Computed values

rutile tin dioxide, Sn-site Ag (Ag_Sn), -1 charge state, total spin 1, close to D2h by DD-PBE0 on HSE06 geometries => integrated spin density summed over all Ag sites 0.89 electrons, integrated spin density summed over all O sites 1.10 electrons, integrated spin density summed over all Sn sites 0.01 electrons